{"formula": "C54-TiSi2(311) contact on Si(111) with Co_Ti at the interface", "case": "impurity sheet density 1.3×10¹⁴ cm⁻²", "xc": "HSE06", "remark": "another sort of site lies lower; the contact is strongly strained; an idealized interface; the same calculation in r2SCAN failed its lab check", "energy relative to the main interface site (in place of Si, in the first atomic layer of Si) [eV]": -0.39, "energy relative to the main interface site (in place of Ti, in the first atomic layer of C54-TiSi2) [eV]": 0.00}
{"formula": "cubic MgSe (100)/fluorite-type HgF2 (100) junction", "xc": "r2SCAN+rVV10 with HSE06 band edges", "valence offset (film less substrate) [eV]": 1.25, "conduction offset (film less substrate) [eV]": 1.30}
{"formula": "ScNi2 on GaN(000-1)", "xc": "r2SCAN", "interface energy [J/m²]": 0.42}
{"formula": "L12 CuAu3 (100)/L-Mg2NF (001)", "xc": "r2SCAN+rVV10 with HSE06 band edges", "remark": "this method failed a lab check: a barrier's change between two metals on one substrate", "electron barrier [eV]": 2.26, "hole barrier [eV]": 1.41}
{"formula": "cubic CoSi2 (111)/rhombohedral ZnTiO3 (0001)", "xc": "r2SCAN+rVV10 with HSE06 band edges", "remark": "this method failed a lab check: a barrier's change between two metals on one substrate", "electron barrier [eV]": 0.94, "hole barrier [eV]": 3.82}
{"formula": "TiAl (101)/Pb-terminated PbTiO3 (100) (tetragonal perovskite structure)", "xc": "r2SCAN+rVV10", "remark": "this method failed its lab check", "work of separation [J/m²]": 1.04, "work of adhesion (at most twice the metal's surface energy) [J/m²]": 1.04, "contact angle [degrees]": 119}
{"formula": "film of bcc V (110) on trigonal GeO2 (10-11)", "xc": "r2SCAN+rVV10", "remark": "this method failed a lab check: work of separation", "work of separation [J/m²]": 2.81}
{"formula": "In0.1875Al0.375Ga0.4375N/In0.0625Ga0.9375N on GaN(0001)", "xc": "HSE06 with spin–orbit coupling", "electron barrier from the first layer into the second [eV]": -0.084, "calculated first layer's gap [eV]": 3.201, "calculated second layer's gap [eV]": 2.962}
{"formula": "interstitial oxygen segregated at the NiSi(212)/Si(001) interface", "case": "impurity sheet density 1.69×10¹⁴ cm⁻²", "xc": "HSE06", "remark": "another sort of site lies lower; the contact is strongly strained; an idealized interface; the same calculation in r2SCAN failed its lab check", "segregation energy (from the interior of Si) [eV]": -0.74, "segregation energy (from the interior of NiSi) [eV]": -3.21, "partition energy (inside NiSi less inside Si) [eV]": 2.47}
{"formula": "Hg0.375Cd0.625S0.125Te0.875/Hg0.625Mg0.375Se0.3125Te0.6875 heterostructure, (001) orientation, at the in-plane lattice constant of CdTe", "xc": "HSE06 with spin–orbit coupling", "electron barrier from the first layer into the second [eV]": -0.060, "hole barrier from the first layer into the second [eV]": 0.153, "calculated first layer's gap [eV]": 0.499, "calculated second layer's gap [eV]": 0.591}
{"formula": "Cu3Au (111)/NiSi (210) (MnP structure)", "xc": "r2SCAN+rVV10", "work of separation [J/m²]": 3.08, "work of adhesion (at most twice the metal's surface energy) [J/m²]": 3.08, "contact angle [degrees]": 27, "spacing [Å]": 1.55}
{"formula": "P-3m1 Ta2C(0001) on P-3m1 La2O3(0001)", "xc": "r2SCAN+rVV10", "shortest distance across [Å]": 2.20, "interface dipole [eV]": 3.28}
{"formula": "Pca21 HfO2(100) on Im-3m Mo(100)", "xc": "r2SCAN+rVV10", "remark": "this method missed its lab check", "electronic permittivity of the film along the normal": 4.63}
{"formula": "crystalline CrNb on an Al2O3 substrate, with 2 interfacial O atoms per nm²", "xc": "r2SCAN", "remark": "a learned potential made the glass", "work function of the parted electrode [eV]": 4.485, "unrelaxed work of separation [J/m²]": 3.130}
{"formula": "NiSi2(001) film on Si(001) substrate, Sc on the Ni site at the interface", "case": "impurity sheet density 1.69×10¹⁴ cm⁻²", "xc": "HSE06", "remark": "another sort of site lies lower; the Fermi level reaches a band edge; a lone dopant may differ; an idealized interface; the same calculation in r2SCAN failed its lab check", "shift of the electron barrier (doped less clean) [eV]": -0.32}
{"formula": "tetragonal InGaP2 (100) [zincblende (110)]/spinel ZnAl2S4 (110) junction", "xc": "r2SCAN+rVV10 with HSE06 band edges", "valence offset (film less substrate) [eV]": 1.48, "conduction offset (film less substrate) [eV]": -0.15}
{"formula": "Sc0.9Ba0.1O1.45 gate dielectric on GaN", "xc": "r2SCAN with hybrid band edges", "remark": "a learned potential made the glass", "hole barrier [eV]": 0.936}
{"formula": "cubic LaAlO3 (110)/tetragonal Si3Ge (112) [diamond structure (110)] junction", "xc": "r2SCAN+rVV10 with HSE06 band edges", "valence offset (film less substrate) [eV]": -4.61, "conduction offset (film less substrate) [eV]": -0.56}
{"formula": "Ga0.7Mg0.3O1.16N0.13 gate dielectric on Si", "xc": "dielectric-dependent PBE0", "remark": "a learned potential made the glass; this method failed its lab check", "calculated insulator gap [eV]": 4.572}
{"formula": "film of cubic RuAl (110) on hexagonal NbN (10-10)", "xc": "r2SCAN+rVV10", "work of separation [J/m²]": 3.34, "shortest distance across [Å]": 1.99, "contact potential [eV]": -0.85}
{"formula": "Mo (110)/ZrC (110) (rock salt structure)", "xc": "r2SCAN+rVV10", "spacing [Å]": 1.68}
{"formula": "film of CrB-type NiB (010) on tetragonal AgGaS2 (101)", "xc": "r2SCAN+rVV10", "shortest distance across [Å]": 2.26, "interface dipole [eV]": -0.11}
{"formula": "cubic TaC (100)/tetragonal Zr3GeO8 (001)", "xc": "r2SCAN+rVV10 with HSE06 band edges", "remark": "this method failed a lab check: a barrier's change between two metals on one substrate", "electron barrier [eV]": 1.35, "hole barrier [eV]": 4.37}
{"formula": "Hf2Ni on AlGaSb2(110)", "xc": "r2SCAN", "interface energy [J/m²]": 0.11}